Calculations on rock-salt vanadium carbide with PET-OMAD-S (machine-learned potential) yield a bulk modulus B of 284 GPa. Calculations on Mg₂Ge₄TeS₂Se₃ [Cm] with PET-OMAD-S (machine-learned potential) yield a bulk modulus B of 57 GPa. With hybrid DFT (HSE06), we obtain for BiBa₂SbO₅ [P2₁] a bulk modulus B of 43 GPa. With DFT (PBEsol), we obtain for Ag3Si2 [R-3m] a bulk modulus B of 115 GPa. With DFT (PBEsol), we obtain for Cd3HgMn2Te6 [P3m1] (remark: not the ground state) a bulk modulus B of 42 GPa. Calculations on WHf₃C₄ [Pm3̄m] with DFT (PBEsol) yield a bulk modulus B of 287 GPa. Calculations on AlGa₂P₂As [I4̄m2] with DFT (PBEsol) yield a bulk modulus B of 81 GPa. Calculations on Ga₃Rh₃W₂VTi₃ [Imm2] with MACE-MPA-0 (machine-learned potential) (remark: not the ground state) yield a bulk modulus B of 215 GPa. With PET-MAD-S 1.6 (machine-learned potential), we obtain for Tl₂YLaTeS₃ [Pm] a bulk modulus B of 32 GPa. With DFT (r2SCAN), we obtain for Ga₃BP₄ [Cm] a bulk modulus B of 99 GPa. With DFT (PBEsol), we obtain for HfCdN₂ [I4₁/amd] a bulk modulus B of 187 GPa. With DFT (PBEsol), we obtain for Al₃CuP₂Se₂ [P4̄m2] a bulk modulus B of 80 GPa.